Within optB88-vdW//r²SCAN+rVV10, the reaction TiCl4 → TiCl3* + Cl* at a full inhibitor layer of aniline (bound by aniline → C6H6N* + ½ H2; 1.9 per nm²), less one molecule per cell, on bare Ru(0001) (1.57 nm² cell) (remark: not checked against measurements; other bonds change too) is found to have an energy of the adsorbed products relative to the separated reactants of -3.10 eV.
The reaction O-H* + HfCp(NMe2)3 → O-Hf(C5H5)(NMe2)2* + HNMe2 (HfCp(NMe2)3 = (cyclopentadienyl)tris(dimethylamido)hafnium) at a full inhibitor layer of 1,3-dimethylimidazol-2-ylidene (bound by IMe + H* → C5H9N2*; 0.7 per nm²) on a-SiO2 (4.1 OH/nm²) (lateral cell area: 1.45 nm²) was studied in ωB97M-V//r²SCAN+rVV10 (remark: not checked against measurements; one patch of a glass that a learned potential made; the slab has a lower form), where its energy of the adsorbed products relative to the separated reactants equals -2.30 eV.
Within r²SCAN+rVV10//rev-vdW-DF2, Mo(C6H6)(CO)3* → Mo(CO)3* + C6H6* on Mo(110) precovered with 11.4 O atoms/nm² (simulation cell of 1.75 nm² in the surface plane) (remark: this method puts whole depositions too far uphill; the layer rearranges into a higher form than its reference, and a lower one may exist; the layer has a lower arrangement that the search missed) is found to have a reaction energy with each species adsorbed separately of 0.33 eV.
Within rev-vdW-DF2, the reaction Ir(Me-amd)* → Ir* + Me-amd* on Si-terminated IrSi(011) (axes b < a < c) (Me-amd: N,N'-dimethylacetamidinate) (remark: this method puts whole depositions too far uphill) is found to have a reaction energy with each species adsorbed separately of 0.34 eV.
Within r²SCAN+rVV10//rev-vdW-DF2, the step in which adsorbed Rh(CH2CHCH2) and adsorbed O react to give adsorbed Rh(CH2CHCH) and adsorbed OH on Rh(111) (remark: this method puts whole depositions too far uphill; the slab's lower magnetic state isn't used) is found to have a reaction energy with each species adsorbed separately of -0.08 eV.
The reaction SiH2CH3* + H* → SiH2* + CH4(g) (elimination from an adsorbed fragment; the group's CH3 leaves with the other site's H) at two bonded surface atoms (Si-SiH2CH3 and Si-H) on otherwise H-covered Si(110) (1.25 nm² cell) was studied in HSE06-D3(BJ)//r²SCAN+rVV10 with a ωB97M-V cluster correction (remark: not checked against measurements; the path's product lies well above the lowest), where its reaction energy (to the adsorbed products, before desorption) equals 2.47 eV.
conversion of the ring species cyclo[C(CH3)CH2CH2CH2CH]* to cyclo[C(CH3)CH2CH2CHCH]* with release of H* onto Ir(211) was studied in optB88-vdW//rev-vdW-DF2 (remark: not checked against measurements), where its reaction energy with each species adsorbed separately equals -0.60 eV.
the dissociation of adsorbed SiH3I into adsorbed SiH3 and I on the Ni/Si-terminated NiSi(111) surface was studied in r²SCAN+rVV10//rev-vdW-DF2 (remark: not checked against measurements), where its reaction energy with each species adsorbed separately equals -1.51 eV.
Within rev-vdW-DF2//r²SCAN+rVV10, the reaction Hf(NMe2)4 → C8H23HfN4* + H* (by C-H scission; Hf(NMe2)4 = tetrakis(dimethylamido)hafnium) at a full inhibitor layer of (diethylamino)trimethylsilane (bound by SiMe3(NEt2) → SiC7H18N* + ½ H2; 2.0 per nm²) on bare W(110) surface (lateral cell area: 1.48 nm²) (remark: not checked against measurements; the inhibitors move aside, over an unknown barrier) is found to have an energy of the adsorbed products relative to the separated reactants of 0.16 eV.